At the GGA-PBE level, LiCrPBr (space group P3m1, no. 156) (+3% biaxial strain in the (0001) plane) shows a magnetization M of 0.75 Bohr magnetons per atom.
According to PBE+D3(BJ), In2GaS4 (space group P3m1, no. 156) has a unit cell dimension a of 3.921 Å, a unit cell dimension c of 12.56 Å, a mass density of 4.246 g/cm³ and an average nearest-neighbour interatomic distance of 2.456 Å.
At the r²SCAN level, Cd2PbSnS4 (space group Cmmm, no. 65) (on the lattice of Hg2PbSnS4) shows a density of states within about 0.2 eV of the Fermi energy of 0.135 states/eV per atom.
At the SevenNet-l3i5 (machine-learned potential) level, Cs2AgPBr6 (space group P4/mmm, no. 123) shows an isotropic shear modulus μ (Hill approximation) of 11.97 GPa, an E_Hill of 30.51 GPa, an elastic stiffness coefficient c11 of 58.13 GPa, an elastic stiffness coefficient c12 of 16.74 GPa, an elastic stiffness coefficient c13 of 9.89 GPa and an elastic stiffness coefficient c33 of 28.10 GPa.